Calculated properties

compound; symmetry; case; theory; remark; result
alpha-GaN; -; interstitial Ga next to a P-on-N substitution (Ga_i–P_N), spin-polarized, total moment 1 μB at charge state +2 and 0 μB at charge state +1; HISS; one charge is never the lowest (negative U); "mass-weighted structural difference ΔQ = (Σ m_i ΔR_i²)^½ between charge states +2 and +1 3.74 amu^½ Å; largest atomic displacement between the +2 and +1 charge states 0.41 Å"
alpha-BeO; -; B-on-Be substitution (BBe), spin-polarized, total moment 0 μB at charge state +1 and 1 μB at charge state 0; DD-r2SCAN; one charge is never the lowest (negative U); "mass-weighted structural difference ΔQ = (Σ m_i ΔR_i²)^½ between charge states +1 and 0 2.84 amu^½ Å; largest atomic displacement between the +1 and 0 charge states 0.69 Å"
ZrHfO4; Pc; N-on-O substitution (NO), before capture: O site, 2 Hf + 2 Zr at d̄ = 2.19 Å, after capturing an electron: O site, 2 Hf + 2 Zr at d̄ = 2.19 Å, M = 0 μB (q = +5), 1 μB (q = +4), metastable at q = +4; DD-r2SCAN; "it has rearranged away from the named sites; one charge is never the lowest (negative U); an unsure charge correction; a lower structure may be missing"; "mass-weighted structural difference ΔQ = (Σ m_i ΔR_i²)^½ between charge states +5 and +4 5.27 amu^½ Å; largest atomic displacement between the +5 and +4 charge states 0.31 Å"
α-Al2O3; -; Te-on-O substitution (TeO), spin-polarized, total moment 0 μB at charge state +4 and 1 μB at charge state +3; DD-r2SCAN; "it has rearranged away from the named sites; one charge is never the lowest (negative U); an unsure charge correction"; "mass-weighted structural difference ΔQ = (Σ m_i ΔR_i²)^½ between charge states +4 and +3 2.99 amu^½ Å; largest atomic displacement between the +4 and +3 charge states 0.23 Å"
V_O defect in the interface region of a-La2O3 on a-HfO2; -; 3.5 Å from interface 1 in a-La2O3, coordinated by 4 La; DFT-HSE06; "one site in one model; the glass itself may hold the carrier; the defect moves or rebonds away from this site; includes a wider rearrangement of the stack; not converged with the cell's size; a lower structure may be missing; this method missed its lab check; includes rebonding"; mass-weighted atomic displacement on charge capture or emission, ΔQ (+2/0) 17.2 amu^½ Å
rutile TiO2; -; Pd-on-Ti substitution (PdTi), spin-polarized, total moment 0 μB at charge state 0 and 1 μB at charge state -1; HISS; depends on the cell's size; "mass-weighted structural difference ΔQ = (Σ m_i ΔR_i²)^½ between charge states 0 and -1 1.33 amu^½ Å; largest atomic displacement between the 0 and -1 charge states 0.15 Å"
C-type Y2O3; -; Cu-on-Y substitution (CuY), Y site with 6 O ligands, mean bond length 2.28 Å, net spin moment 2 μB when the charge is 0 and 1 μB when it is -1, metastable geometry at charge -1; DFT-HSE06; -; "mass-weighted structural difference ΔQ = (Σ m_i ΔR_i²)^½ between charge states 0 and -1 3.03 amu^½ Å; largest atomic displacement between the 0 and -1 charge states 0.40 Å"
c-Si; -; C interstitial defect next to a substitutional Te impurity (C_i–Te_Si), spin-polarized, total moment 0 μB at charge state +2 and 1 μB at charge state +1; DFT-HSE06; -; "mass-weighted structural difference ΔQ = (Σ m_i ΔR_i²)^½ between charge states +2 and +1 6.04 amu^½ Å; largest atomic displacement between the +2 and +1 charge states 0.59 Å"
antiferrodistortive TiSrO3; -; Ir-on-Ti substitution (IrTi), spin-polarized, total moment 1 μB at charge state 0 and 0 μB at charge state -1; DFT-r2SCAN; "depends on the cell's size; may include a distortion of the host itself"; "mass-weighted structural difference ΔQ = (Σ m_i ΔR_i²)^½ between charge states 0 and -1 1.47 amu^½ Å; largest atomic displacement between the 0 and -1 charge states 0.06 Å"
β-Si3N4; P63/m; H interstitial defect next to a Mg-on-Si substitution (H_i–Mg_Si), spin-polarized, total moment 1 μB at charge state -2 and 0 μB at charge state -3; DFT-r2SCAN; "one charge is never the lowest (negative U); it has rearranged away from the named sites; the pair isn't bound at some charges"; "mass-weighted structural difference ΔQ = (Σ m_i ΔR_i²)^½ between charge states -2 and -3 3.09 amu^½ Å; largest atomic displacement between the -2 and -3 charge states 0.73 Å"
ferroelectric orthorhombic HfO2; -; N-on-O substitution (NO), O site with 3 Hf ligands, mean bond length 2.10 Å, net spin moment 1 μB when the charge is +2 and 0 μB when it is +1, metastable geometry at charge +1; DD-r2SCAN; -; "mass-weighted structural difference ΔQ = (Σ m_i ΔR_i²)^½ between charge states +2 and +1 2.77 amu^½ Å; largest atomic displacement between the +2 and +1 charge states 0.21 Å"
monoclinic ZrO2; -; C-on-O substitution (CO), O site with 4 Zr ligands, mean bond length 2.21 Å, net spin moment 1 μB when the charge is +1 and 0 μB when it is 0, metastable geometry at charge +1; DD-r2SCAN; one charge is never the lowest (negative U); "mass-weighted structural difference ΔQ = (Σ m_i ΔR_i²)^½ between charge states +1 and 0 2.72 amu^½ Å; largest atomic displacement between the +1 and 0 charge states 0.32 Å"